Computed values

Crystal	Case	Method	Remark	Result
intact Zn–O bond near the amorphous SiO<sub>2</sub>/amorphous InGaZnO<sub>4</sub> interface	0.6 Å into the amorphous SiO2 from interface 1, total charge 0, reaction: Zn-O + H2 → Zn-H + H-O	DFT-r2SCAN	one path at one site in one model; not checked against measurements	forward barrier 2.43 eV; reverse barrier 0.32 eV; reaction energy (final less initial state) 2.12 eV
a Si dangling bond (backed by three O) near the interface of SiO2 on Si(001) (model 3)	3.6 Å into the amorphous SiO2 from interface 2, total charge 0, reaction: Si• + H2O → Si-OH + H	r2SCAN+rVV10	one path at one site in one model; the released atom ends up bonded, not free; not checked against measurements	forward barrier 0.93 eV
O vacancy near the interface of HfO<sub>2</sub>/SiO<sub>2</sub> on the (001) surface of Si	1.1 Å into the amorphous HfO2 from interface 2, the first interface of SiO2 with HfO2, total charge +1, reaction: H in the O vacancy → the vacancy + H on a nearby anion	DFT-r2SCAN	one path at one site in one model; not checked against measurements	forward barrier 3.13 eV
Si dangling bond bonded to two Si atoms and one O atom near the SiO<sub>2</sub>/strained Si<sub>0.75</sub>Ge<sub>0.25</sub>(001) interface, Si<sub>0.75</sub>Ge<sub>0.25</sub> at the in-plane lattice constant of Si	0.7 Å into the Si0.75Ge0.25 from interface 2, total charge 0, reaction: Si• + H2 → Si-H + H	HISS	one path at one site in one model; the released atom ends up bonded, not free; the same calculation in HSE06 missed its lab check	forward barrier 0.62 eV; reverse barrier 0.61 eV; reaction energy (final less initial state) 0.01 eV